Simulation summary

[PBEsol on HSE06 geometries] (110) GaAs capped with HfO2, As dangling bond (backed by three Ga) (charge 0; spin moment 1 μB; 1.1 Å into the GaAs from the interface; nearest its centre are As at 0.0 Å, Ga at 2.4 Å and Ga at 2.5 Å) in a stack (remark: atoms' shifts narrowly missed their lab check; one small model of the interface): defect-induced initial-state As 3d CLS of a single atom at 0.0 Å from the centre of the defect = -0.06 eV, defect-induced initial-state Ga 2p CLS of a single atom at 2.4 Å from the centre of the defect = -0.09 eV, defect-induced Ga 2p core-level binding energy shift (initial-state approximation, mean of 2 atoms at 2.5 Å from the defect centre) = -0.04 eV, defect-induced initial-state O 1s CLS of a single atom at 3.1 Å from the centre of the defect = -0.08 eV, defect-induced initial-state O 1s CLS of a single atom at 3.5 Å from the centre of the defect = -0.03 eV, defect-induced initial-state O 1s CLS of a single atom at 3.6 Å from the centre of the defect = -0.05 eV